monoclinic HfO2, vacancy on the O sublattice, charge -1, spin 1/2, on the O site with 4 Hf at a mean 2.20 Å, about C1 symmetry, nucleus: Hf with 6 O at 2.02 to 2.29 Å, 3.27 Å from the atom with the most spin
functional: PBEsol on HSE06 geometries
remark: hardly checked against measurements for such a metal; the orbital term is left out, and may be large; the isotropic part lacks core polarization
¹⁷⁷Hf isotropic hyperfine parameter a_iso: 4.77 MHz
dipolar ¹⁷⁷Hf hyperfine coupling constant T (A∥ = a_iso + 2T): 3.51 MHz